First-principles data

As(C2O4)(OH)4⁻ (aq), octahedral, singlet, ligand bound by 2 carboxyl O; ligand, in any protonation state: oxalate
functional: B3LYP-D4/C-PCM with 12 explicit outer waters
average bond distance between As and the carboxyl O of the ligand: 1.963 Å
average arsenic–hydroxide bond distance: 1.807 Å
number of hydrogen bonds donated to outer-sphere water molecules: 3
number of H-bonds accepted from outer-shell waters: 6